Calculated properties

We ran r²SCAN on wz-AlN:Mg,Si with 8.33% Mg and 8.33% Si as percentages of all cation sites ((0001) film, biaxial strain ε = +3%, one quasi-random cation arrangement in an Al40Mg4Si4N48 cell) (remark: not checked against measurements) and found that its a is 3.206 angstrom and its c is 4.896 angstrom. We ran PBEsol on HSE06 geometries on a Si dangling bond (backed by two Si and one O) (charge 0; spin moment 1 μB; 0.6 Å into the Si from the Si/SiO2 interface at the channel's upper face; nearest its centre are Si at 0.0 Å, O at 1.7 Å and Si at 2.3 Å) in a stack of HfO2/SiO2 on Si(001) (model 2) (remark: atoms' shifts narrowly missed their lab check; one small model of the interface) and found that its initial-state contribution to the defect-induced O 1s binding-energy shift of an atom 4.3 Å from the defect's center is 0.00 eV and its initial-state contribution to the defect-induced Si 2p binding-energy shift of an atom 4.3 Å from the defect's center is 0.00 eV.